First-principles data

monoclinic MgAl4ZrN6 (Cm) by PET-OMAD-S (machine-learned potential) → lowest optical-branch frequency at the BZ center (negative for an imaginary mode) 195.5 cm-1
triclinic AgBiV4O12 (P-1) by PET-OMAD-S (machine-learned potential) → lowest optical-branch frequency at the BZ center (negative for an imaginary mode) 60.02 cm-1